DFT results

A Zn-on-Al substitution complexed with a Ca-on-Al substitution in wurtzite aluminum nitride in P6_3mc (charge -1, spin 1/2, about Cs symmetry, nucleus: Al with 4 N at 1.86 to 1.89 Å, 1.86 Å from the atom with the most spin, mean of 2 alike) was studied in r²SCAN on HSE06 geometries, where its ²⁷Al nuclear quadrupole coupling constant (NQCC) equals -3.87 MHz and its spin-up minus spin-down electron count in the atom's Voronoi cell equals -0.003 electrons.
Within DD-PBE0 on HSE06 geometries, a Hf-on-Al substitution complexed with a Hf-on-Al substitution in α-aluminum oxide in R-3c (charge 0, spin 1, about Ci symmetry, nucleus: Al with 6 O at 1.77 to 2.03 Å, 3.32 Å from the atom with the most spin, mean of 2 alike) (remark: the ground state is unsure) is found to have a ²⁷Al nuclear quadrupole coupling constant (NQCC) of -8.05 MHz and a spin-up minus spin-down electron count in the atom's Voronoi cell of 0.006 electrons.